Calculated properties

formula, case, theory, magnetic moment [μB per atom]
ScVSb, "(001)-oriented film, ≈13-Å-thick layer with the outermost Sc substituted by Y, indices in the ordered crystal's lattice basis", AM05, 0.05